Simulation summary

Crystal  System  Theory  Mean length of its Al-O bonds to the surface (before the kick) [Å]  Mean length of its Al-F bonds to the surface (before the kick) [Å]  Length of its F-Al bond to the surface (before the kick) [Å]  Al-F bond length within the group (before the kick) [Å]  Total Bader charge of the group (before the kick) [e]  Bader charge of the kicked Al (before the kick) [e]
fluorinated α-Al2O3(0001), with 15.3 bridging F per nm²  recoil ejection of AlF from the surface, kick along the outward normal to the group AlF as a whole with ligands that it shared with its neighbours, which has 3 Al-O, 2 Al-F and 1 F-Al bonds to the surface and whose Al lies 0.84 Å below the highest atom, 1.37 nm² cell at 0 K  r2SCAN meta-GGA  1.92  1.76  1.84  1.76  1.66  2.52